Computed values

crystal, space group, functional, cell volume per atom [Å³ per atom]
TaPd6Al, P4/mmm, EAM (force field), 15.5